crystal & space group & system & method & result \\
\hline
CdMgSn$_{2}$O$_{6}$ & R3, no. 146 & +2.4% biaxial strain in the (11-20) plane, other dimensions held & GGA-PBE & average distance from each atom to its closest neighbor 2.112 angstrom; minimum first-shell coordination distance d$_{min}$ of O 2.081 angstrom; distance from O to its farthest first-shell neighbor 2.340 angstrom \\
TaNb$_{4}$C$_{5}$ & P-6m2, no. 187 & on the lattice of TaNb4N5 & GGA-PBE & average distance from each atom to its closest neighbor 2.234 angstrom; average distance from the C site to its 6 nearest neighbors 2.235 angstrom \\
YS & Fm-3m, no. 225 & on the lattice of LaS & GGA-PBEsol & average distance from each atom to its closest neighbor 2.902 angstrom; average distance from the Y site to its 6 nearest neighbors 2.902 angstrom \\
VWS2Se2 & P3m1 & +3% biaxial strain in the (0001) plane, other dimensions held & PBE+D3(BJ) & average distance from each atom to its closest neighbor 2.443 angstrom; minimum first-shell coordination distance d$_{min}$ of Se 2.513 angstrom; distance from Se to its farthest first-shell neighbor 2.552 angstrom \\
InCr$_{3}$O$_{4}$Cl$_{4}$ & - & 2D form, +1.5% biaxial strain in its plane & GGA-PBEsol & average distance from each atom to its closest neighbor 2.120 angstrom; thickness between the outermost atoms 5.122 angstrom; minimum first-shell coordination distance d$_{min}$ of Cr 1.966 angstrom; distance from Cr to its farthest first-shell neighbor 2.056 angstrom \\
Pd2Si & P-62m & -3% biaxial strain in the (0001) plane, other dimensions held & LDA & average distance from each atom to its closest neighbor 2.376 angstrom; minimum first-shell coordination distance d$_{min}$ of Si 2.324 angstrom; distance from Si to its farthest first-shell neighbor 2.564 angstrom \\
GaS & - & 2D form, +2.4% biaxial strain in its plane & GGA-PBE & average distance from each atom to its closest neighbor 2.399 angstrom; thickness between the outermost atoms 4.564 angstrom; minimum first-shell coordination distance d$_{min}$ of Ga 2.399 angstrom; distance from Ga to its farthest first-shell neighbor 2.473 angstrom \\
KGe$_{3}$P$_{3}$ & Pmc2$_{1}$, no. 26 & +2.4% biaxial strain in the (001) plane, other dimensions held & LDA & average distance from each atom to its closest neighbor 2.474 angstrom; minimum first-shell coordination distance d$_{min}$ of Ge 2.313 angstrom; distance from Ge to its farthest first-shell neighbor 2.520 angstrom \\
Mn$_{3}$Fe$_{5}$ & Cmm2, no. 35 & +4.5% shear strain between [100] and [001] & GGA-PBEsol & average distance from each atom to its closest neighbor 2.354 angstrom; minimum first-shell coordination distance d$_{min}$ of Mn 2.311 angstrom; distance from Mn to its farthest first-shell neighbor 2.484 angstrom \\
Pb$_{3}$S$_{2}$Te & I4/mmm, no. 139 & -1.5% uniaxial strain along [001], other dimensions held & LDA & average distance from each atom to its closest neighbor 2.884 angstrom; minimum first-shell coordination distance d$_{min}$ of Pb 2.835 angstrom; distance from Pb to its farthest first-shell neighbor 3.104 angstrom \\
α-CuInSe$_{2}$ & - & +0.75% shear strain between [100] and [001] & r²SCAN & average distance from each atom to its closest neighbor 2.471 angstrom; minimum first-shell coordination distance d$_{min}$ of Cu 2.422 angstrom; distance from Cu to its farthest first-shell neighbor 2.424 angstrom \\
Na$_{2}$YAuBr$_{6}$ & Fm-3m, no. 225 & on the lattice of Na2YAuCl6 & GGA-PBE & average distance from each atom to its closest neighbor 2.883 angstrom; average distance from the Br site to its 2 nearest neighbors 2.663 angstrom \\
Ga$_{4}$PAs$_{3}$ & Amm2, no. 38 & on the lattice of In4PAs3 & GGA-PBEsol & average distance from each atom to its closest neighbor 2.585 angstrom; average distance from the Ga site to its 4 nearest neighbors 2.614 angstrom \\
ZrTe$_{2}$ & - & 2D form & GGA-PBE & average distance from each atom to its closest neighbor 2.917 angstrom; thickness between the outermost atoms 3.610 angstrom; unit-cell parameter a 3.969 angstrom; average distance from the Zr site to its 6 nearest neighbors 2.917 angstrom \\
Zr$_{2}$CN & C2/m, no. 12 & -2.4% uniaxial strain along [010], other dimensions held & LDA & average distance from each atom to its closest neighbor 2.248 angstrom; minimum first-shell coordination distance d$_{min}$ of C 2.237 angstrom; distance from C to its farthest first-shell neighbor 2.322 angstrom \\
CrVO$_{4}$ & Cmcm, no. 63 & on the lattice of CrPO4 & r²SCAN & average distance from each atom to its closest neighbor 1.732 angstrom; average distance from the V site to its 4 nearest neighbors 1.704 angstrom \\
Mo4Re & C2/m & +1% biaxial strain in the (001) plane, other dimensions held & GGA-PBEsol & average distance from each atom to its closest neighbor 2.701 angstrom; minimum first-shell coordination distance d$_{min}$ of Mo 2.691 angstrom; distance from Mo to its farthest first-shell neighbor 2.750 angstrom \\
Cu2InAl3 & Fmm2 & +2.25% shear strain between [001] and [010] & GGA-PBEsol & average distance from each atom to its closest neighbor 2.565 angstrom; minimum first-shell coordination distance d$_{min}$ of In 2.680 angstrom; distance from In to its farthest first-shell neighbor 3.401 angstrom \\
ScAl$_{3}$O$_{6}$ & R3, no. 146 & on the lattice of GaAl3O6 & GGA-PBEsol & average distance from each atom to its closest neighbor 1.859 angstrom; average distance from the Sc site to its 6 nearest neighbors 2.083 angstrom \\
ScTi$_{3}$N$_{4}$ & Pm-3m, no. 221 & on the lattice of ScIn3N4 & GGA-PBE & average distance from each atom to its closest neighbor 2.334 angstrom; average distance from the Ti site to its 6 nearest neighbors 2.334 angstrom \\
Al2In2BiAs2Sb & Pmm2 & -3% uniaxial strain along [010], other dimensions held & GGA-PBE & average distance from each atom to its closest neighbor 2.603 angstrom; minimum first-shell coordination distance d$_{min}$ of Al 2.513 angstrom; distance from Al to its farthest first-shell neighbor 2.722 angstrom \\
LaY$_{3}$O$_{6}$ & R3, no. 146 & -1.5% biaxial strain in the (0001) plane, other dimensions held & GGA-PBEsol & average distance from each atom to its closest neighbor 2.210 angstrom; minimum first-shell coordination distance d$_{min}$ of O 2.189 angstrom; distance from O to its farthest first-shell neighbor 2.523 angstrom \\
antifluorite K$_{2}$Te & - & +1% biaxial strain in the (110) plane, other dimensions held & GGA-PBE & average distance from each atom to its closest neighbor 3.584 angstrom; minimum first-shell coordination distance d$_{min}$ of Te 3.584 angstrom; distance from Te to its farthest first-shell neighbor 3.599 angstrom \\
Ru$_{5}$GeSi$_{4}$ & R-3m, no. 166 & +1.2% shear strain between [1-100] and [11-20] & r²SCAN & average distance from each atom to its closest neighbor 2.508 angstrom; minimum first-shell coordination distance d$_{min}$ of Ge 2.546 angstrom; distance from Ge to its farthest first-shell neighbor 2.588 angstrom \\
MgNiTi4O8 & F-43m & on the lattice of MgNiCr4O8 & GGA-PBEsol & average distance from each atom to its closest neighbor 1.936 angstrom; average distance from the Ti site to its 6 nearest neighbors 1.999 angstrom \\
SnGe2Te3 & P-3m1 & +2% biaxial strain in the (0001) plane, other dimensions held & GGA-PBEsol & average distance from each atom to its closest neighbor 3.026 angstrom; minimum first-shell coordination distance d$_{min}$ of Sn 3.151 angstrom; distance from Sn to its farthest first-shell neighbor 3.151 angstrom \\
NaCu$_{2}$ & Fd-3m, no. 227 & on the lattice of NaPt2 & GGA-PBEsol & average distance from each atom to its closest neighbor 2.796 angstrom; average distance from the Cu site to its 6 nearest neighbors 2.644 angstrom \\
KIn2CP & P4mm & -2.25% biaxial strain in the (110) plane, other dimensions held & r²SCAN & average distance from each atom to its closest neighbor 2.471 angstrom; minimum first-shell coordination distance d$_{min}$ of P 2.694 angstrom; distance from P to its farthest first-shell neighbor 2.694 angstrom \\
ScGaN$_{2}$ & P4/mmm, no. 123 & on the lattice of ScAlN2 & GGA-PBE & average distance from each atom to its closest neighbor 2.162 angstrom; average distance from the Ga site to its 6 nearest neighbors 2.165 angstrom \\
ZnCo6P4 & P-6m2 & on the lattice of MgCo6P4 & r²SCAN & average distance from each atom to its closest neighbor 2.242 angstrom; average distance from the Zn site to its 12 nearest neighbors 2.725 angstrom \\
NaLiB2O4 & I-4 & -3.6% uniaxial strain along [110], other dimensions held & GGA-PBE & average distance from each atom to its closest neighbor 1.637 angstrom; minimum first-shell coordination distance d$_{min}$ of Li 2.026 angstrom; distance from Li to its farthest first-shell neighbor 2.103 angstrom \\
Ge$_{3}$Hf$_{3}$N$_{8}$ & P-6, no. 174 & +2% biaxial strain in the (0001) plane, other dimensions held & GGA-PBEsol & average distance from each atom to its closest neighbor 1.926 angstrom; minimum first-shell coordination distance d$_{min}$ of Hf 2.022 angstrom; distance from Hf to its farthest first-shell neighbor 2.099 angstrom \\